Calculated properties

When an F atom (in F4W; bonded to W; one of 2 alike) of the adsorbed product of the step O-H* + O-WF5* → (O)2WF4* + HF (earlier: WF6 binds at O-H and loses F as HF) on α-cristobalite SiO2 (101) with silanol number αOH = 4.9 nm⁻² (single silanols) (adsorbate coverage of 0.61 per nm²) is calculated with HSE06 ΔSCF on r2SCAN+rVV10 geometries (remark: its lab check passed, but had no case like this; the product may have lower forms; less sure, as electrons probably drifted into a level that the hole pulls down), the core-level F 1s binding energy (from the vacuum level of the adsorbate-free surface, calibrated to one measured line) is 691.50 eV. When the reaction Br* + H* → HBr (ligand's removal by adsorbed hydrogen; following HBr → Br* + H*) on Co(0001) surface, no adsorbates or surface termination groups (0.84 nm² slab cell) is calculated with transition-state theory on rev-vdW-DF2//r2SCAN+rVV10 (remark: not checked against measurements; a higher saddle may lie on the way; a lower path may exist; the products lie above the transition state), the log10 of the rate constant of crossing the barrier in s⁻¹ (100 °C) is -11.9, the log10 of the rate constant of crossing the barrier in s⁻¹ (200 °C) is -6.4, the log10 of the rate constant of crossing the barrier in s⁻¹ (300 °C) is -2.7 and the log10 of the rate constant of crossing the barrier in s⁻¹ (400 °C) is -0.1. When As-site O in zinc-blende GaAs (net magnetization 1 μB (q = 0), 0 μB (q = -1)) is calculated with DD-r2SCAN (remark: one charge is never the lowest (negative U); from an extrapolated curve; such values missed their lab check), the relaxation energy (charge 0, from the geometry of charge -1) is 0.95 eV. We ran r2SCAN+rVV10 on Zn and Ge co-doped wurtzite GaN (25% and 25% of cation sites, respectively) (stress-free, single Ga24Zn12Ge12N48 special quasirandom structure, lowest-barrier path found without constraints for polarization reversal in 48 formula units) and found that its volume per cation site (at the transition state) is 23.17 Å³, its c/a ratio (at the transition state) is 1.637 and its calculated band gap (at the transition state) is 1.02 eV.